First-principles data

## B1 magnesium oxide, Na–Ga complex (Na_Mg–Ga_Mg), charge -1, spin 1/2, about C2v symmetry, nucleus: Mg with 6 O at 2.05 to 2.11 Å, 4.24 Å from the atom with the most spin, mean of 2 alike
DD-PBE0 on HSE06 geometries results
remark: this charge is never the stable one; the isotropic part lacks core polarization
²⁵Mg isotropic hyperfine coupling constant: -6.52 MHz
anisotropic ²⁵Mg hyperfine coupling constant b (A∥ = a + 2b): -0.33 MHz